Computed values

| formula | space group | case | theory | result |
|---|---|---|---|---|
| RbFePaO5 | C2/c | - | r2SCAN+U | sizes of spin moments (with spin-orbit coupling, Fe) 3.19 μB |
| BaAu3Al | Immm, orthorhombic | - | r2SCAN | interband ε2 (3 eV) 7.4; interband ε2 (5 eV) 5.9 |
| InB3O6 | C2, monoclinic | - | r2SCAN | energy above hull 43 meV/atom; cohesive energy 6.17 eV/atom; density 3.37 g/cm³ |
| Cs6PaO6 | R-3 | - | r2SCAN+rVV10 | net spin moment (with spin-orbit coupling) 0.91 μB per formula unit |
| Tl3BeF5 | I4/mcm, tetragonal | - | r2SCAN | formation energy -2.46 eV/atom |
| Sc12Ni6In | Im-3, cubic | - | r2SCAN | nearest neighbours (Ni–Ni) 2.32 Å; nearest neighbours (Sc–Ni) 2.45 Å; nearest neighbours (Sc–In) 3.19 Å |
| Ta6Fe7 | R-3m, rhombohedral | - | r2SCAN | formation energy -0.09 eV/atom |
| Sc2WRh9 | P4/mmm, tetragonal | - | r2SCAN | nearest neighbours (Rh–Rh) 2.67 Å; nearest neighbours (W–Rh) 2.67 Å; nearest neighbours (Sc–Rh) 2.74 Å |
| La2Mg2Ru | I4/mmm, tetragonal | 99Ru Mössbauer spectrum | r2SCAN | isomer shift against Ru metal (Ru) 0.03 mm/s; quadrupole coupling (Ru) 0.30 mm/s; field gradient Vzz (Ru) 3.91 ×10²¹ V/m²; field gradient's asymmetry (Ru) 0.00 |
| La2Cu3Ga4Ge | P-4m2, tetragonal | - | r2SCAN | mean Bader basin volume (La) 22.0 Å³; mean Bader basin volume (Cu) 16.7 Å³; mean Bader basin volume (Ga) 17.9 Å³; mean Bader basin volume (Ge) 21.0 Å³ |
| TaNb4Au | P2/m, monoclinic | - | r2SCAN | volume 17.8 Å³/atom |
| Sc2ZrZn3 | P4/mmm, tetragonal | - | r2SCAN | formation energy -0.37 eV/atom |